Simulation summary

ωB97M-V//ωB97X-D3(BJ) predicts that the gas-phase dissociation ZrCl(OMe)2⁻ → ZrCl(OMe)⁻ + OCH3 (remark: not checked against measurements) has a dissociation energy at 0 K of 4.65 eV.
HSE06-D3//r2SCAN+rVV10 predicts that benzene adsorbed on Si0.5Ge0.5(100)-(2×1), with one H on each dimer atom (adsorbed as the whole molecule, 0.82 per square nanometre) (remark: not checked against measurements; one random arrangement of the alloy) has an adsorption energy (negative if bound) of -0.39 eV.
rev-vdW-DF2 predicts that wurtzite AlN in P63mc has a highest phonon frequency, without LO-TO splitting of 821 cm-1, a zero-point energy of 0.095 eV/atom and a vibrational entropy at 298 K per mole of formula units of 21.0 J/(mol K).
HSE06 ΔSCF on r2SCAN+rVV10 geometries gives a C atom (in C2H6Al; bonded to 3 H and Al; one of 2 alike) of reacted AlMe3 (split into C2H6Al (on Si) and CH3 (on Si)) on bare Si(100), with buckled dimers (p(2×2)) (coverage 0.85 per nm²) (remark: its lab check passed, but had no case like this; other products may be lower) a core-level C 1s binding energy (from the vacuum level of the adsorbate-free surface, calibrated to one measured line) of 288.06 eV.
ωB97M-V//ωB97X-D3(BJ) gives the gas-phase dissociative electron attachment e⁻ + Bi(NMe2)3 → Bi(NMe2)2⁻ + NMe2 (remark: not checked against measurements) a thermochemical threshold energy at 0 K of 0.58 eV.
ωB97M-V/SMD//B3LYP-D4 gives the aqueous cleavage of the In-O bond of In(OH)2(H2O)-OZn(OH)(H2O)2 (a cluster model of an oxide of In, Ga, Zn or Sn, such as IGZO or ITO) by HCl (3 extra explicit H2O, [preassociated etchant] = 1 M, via initial coordination of the entering group to the metal) (remark: this method missed its lab check; includes the metal's uptake of water; the metal may hold too few waters; forms with a further bridge, which can be much lower, were left out) an electronic energy of the reactant complex relative to the separated reactants of -134.5 kJ/mol, an electronic energy of the first transition state relative to the separated reactants (In-Cl forms) of -122.7 kJ/mol, an electronic energy of the first intermediate relative to the separated reactants (with the bond whole and a new group other than water on the metal) of -146.4 kJ/mol, an electronic energy of the second transition state relative to the separated reactants (H transfer) of -107.5 kJ/mol, an electronic energy of the second intermediate relative to the separated reactants (with the bond whole and a new group other than water on the metal) of -123.1 kJ/mol and an electronic energy of the third transition state relative to the separated reactants (In-O breaks) of -110.5 kJ/mol.
scalar-relativistic CCSD(T) predicts that the Ar + Pd system (two neutral atoms in free space) (CM-frame energies, classical scattering off the repulsive wall of the lowest electronic state found) (remark: not checked against measurements) has a momentum-transfer cross section (at 100 eV) of 3.88 Å², a momentum-transfer cross section (at 300 eV) of 2.40 Å², a momentum-transfer cross section (at 1000 eV) of 1.31 Å² and a momentum-transfer cross section (at 3000 eV) of 0.639 Å².
r2SCAN gives C at the Σ3 (111) symmetric tilt boundary about [11̄0] in bcc W (interstitial, 5.75 solute atoms/nm²) a shortest C-W distance of 2.12 Å, a Bader charge of the C solute of -1.64 e and an expansion normal to the boundary, relative to the clean one of 0.06 Å.
r2SCAN predicts that an O vacancy (charge +1; the missing O was bonded to 1 In, 1 Ga and 1 Zn; nearest metals Ga at 1.7 Å, Zn at 2.0 Å, In at 2.1 Å, In at 3.2 Å and Zn at 3.5 Å) in amorphous multicomponent oxide with In, Ga and Zn cations in a mole ratio of 2:3:1 (remark: not checked against measurements; a learned potential made the glass; this form is never the stable one in HSE06) has a standard deviation of the whole ESR pattern from In, Ga and H hyperfine splittings of 555.2 mT, a standard deviation of the whole ESR pattern from In, Ga and H hyperfine splittings (without the nucleus that adds most) of 27.7 mT and a participation ratio of the spin (as a share of a cell of about 170 atoms) of 0.029.
r2SCAN on HSE06 geometries gives V_La in A-type La₂O₃ (charge 0, spin 1/2, about C1 symmetry, nucleus: La with 7 O at 2.27 to 2.93 Å, 4.74 Å from the atom with the most spin) (remark: a lower, rearranged state exists; the state is in doubt; the isotropic part lacks core polarization) an isotropic ¹³⁹La hyperfine coupling a of 4.96 MHz and an axial ¹³⁹La hyperfine coupling b (A∥ = a + 2b) of 1.08 MHz.
r2SCAN gives an O atom (bonded to 1 In and 3 Zn at 1.93 to 2.11 Å) in amorphous In-Zn-O with In:Zn = 1:3 (quenched, defect-free, sample ID 1) (remark: such values missed their lab check; a learned potential made the glass) a quadrupole coupling C_Q of ¹⁷O of 4.54 MHz and a field-gradient asymmetry η of 0.12.
r2SCAN+rVV10 gives an inhibitor layer of butylphosphonic acid (bound by BuPO3H2 → PC4H10O3* + ½ H2) on clean Ru(0001) surface (1.57 nm² periodic slab, molecular surface concentration 0.6 nm⁻²) a fraction of the surface covered by the molecules' van der Waals spheres of 0.25, a diameter of the widest opening of 8.4 Å and a mean height of the molecules' top atoms above the surface of 5.7 Å.